Calculated properties

[PBEsol+D3] CaMgSe2 (P4/mmm), (100) in-plane biaxial strain of -1.5%: calculated minimum direct band gap = 1.448 eV
[PET-OMat-S (machine-learned potential)] Zr3Pt3GeSi2 (Imm2): V/N = 19.4 Å3/atom
[vdW-DF-cx] W2O3 (P63/mmc): V/N = 11.4 Å3/atom
[r2SCAN+rVV10] Ni4Ag (Immm): magnetic moment = 0.55 μB/atom
[PET-OMAD-S (machine-learned potential)] ordered CdSe0.5Te0.5 (P3m1): incompressibility = 45 GPa
[r2SCAN] iron monosilicide (FeSi) (Pm-3m), (110) in-plane biaxial strain of +2%, no out-of-plane cell relaxation (remark: doubtful: the average over energy may be far from the value at the Fermi level itself, and can even change the other way): density of states within about 0.2 eV of the Fermi energy = 0.279 states/eV per atom
[PBEsol] Cs2TlTaSe4 (I-42m) (remark: without LO-TO splitting): highest phonon wavenumber at q = 0 (without LO–TO splitting) = 274 1/cm
[PBEsol] CsAuF5 (C2/m): V/N = 18.6 Å3/atom
[PET-OMAD-S (machine-learned potential)] gallium monoxide (GaO) (Immm), at 8 GPa: average lattice thermal conductivity at room temperature = 15.90 W/(m·K), mean phonon thermal conductivity κph at room temperature, excluding phonon-isotope scattering = 16.04 W/(m·K)
[GW (G0W0@r2SCAN)] Al2Se2S (Cm): calculated band-gap energy = 3.49 eV
[PBEsol] PtPd2NiGe2 (P-4m2): density of states within about 0.2 eV of the Fermi energy = 0.199 states/eV per atom, G_Hill = 45.75 GPa, Young's modulus (Voigt–Reuss–Hill average) = 126.8 GPa, stiffness matrix element C11 = 223.8 GPa, stiffness matrix element C12 = 166.1 GPa, stiffness matrix element C13 = 142.7 GPa
[PET-OMat-S (machine-learned potential)] ordered ZnGe0.5Si0.5N2 (I-42m): stiffness matrix element C44 = 131.8 GPa, ν (Hill average) = 0.254, isotropic aggregate VP = 7.678 km s⁻¹, aggregate shear-wave velocity VS = 4.407 km s⁻¹, elastic Debye temperature θD = 654.2 K
[r2SCAN+D3(BJ)-ATM] BeZn2SeTe2 (P63mc): static k value = 9.3
[TM] ordered Ga0.8Al0.2N (I-4m2), at 2 GPa: V/N = 11.1 Å3/atom
[r2SCAN] Y6Ge3Se2S (C2/m), (001) in-plane biaxial strain of +0.75%: density of states within about 0.4 eV of the Fermi energy = 0.206 states/eV per atom, elastic strain energy = 1.124 meV per atom, mean in-plane stress (negative in compression) = 1.022 GPa
[PBEsol] AuAgCu (I4mm): ⟨ρλ⟩ (orientational average) = 8.569 10⁻¹⁶ Ω m², (ρλ)_ab = 8.235 10⁻¹⁶ Ω m², ρλ product along [001] = 9.326 10⁻¹⁶ Ω m², ν (Hill average) = 0.394, isotropic aggregate VP = 3.795 km s⁻¹, aggregate shear-wave velocity VS = 1.587 km s⁻¹
[HSE06] KSeO2F (P21/m): lowest zone-center optical phonon frequency (negative if imaginary) = 43.81 1/cm
[PET-OMat-S (machine-learned potential)] ScCuOTe (P4/nmm): V/N = 17.2 Å3/atom
[vdW-DF2] Ag2Al (Cmmm): lowest zone-center optical phonon frequency (negative if imaginary) = 41.77 1/cm
[HSE06] ordered K0.5Na0.5CaBr3 (R3): ρ = 3.053 g/cc, mean NN distance = 2.939 Å, unit-cell parameter a = 7.648 Å, unit-cell edge length c = 20.02 Å, mean distance between the calcium site and the 6 closest atoms = 2.914 Å
[MS1] YTiPdCu (F-43m): density of states within about 0.2 eV of the Fermi energy = 0.883 states/eV per atom, mean Fermi speed = 3.395 10⁵ m/s, spin polarization near the Fermi level = 15.17 %, maximum spin magnetic moment on a single atom = 0.616 μ_B
[MACE-MPA-0 (machine-learned potential)] ordered In0.6Al0.4P0.4As0.6 (R3m): G_Hill = 27.46 GPa, Young's modulus (Voigt–Reuss–Hill average) = 72.37 GPa, stiffness matrix element C11 = 111.2 GPa, stiffness matrix element C12 = 47.55 GPa, stiffness matrix element C13 = 38.59 GPa, stiffness matrix element C33 = 123.2 GPa
[HSE06] KNa2Au3SbP (R3m), (0001) in-plane biaxial strain of +0.8%: calculated minimum direct band gap = 1.065 eV, elastic strain energy = 0.461 meV per atom, mean in-plane stress (negative in compression) = 0.355 GPa
[r2SCAN] CaPb4Se3S2 (Cm) (remark: without LO-TO splitting): highest phonon wavenumber at q = 0 (without LO–TO splitting) = 205 1/cm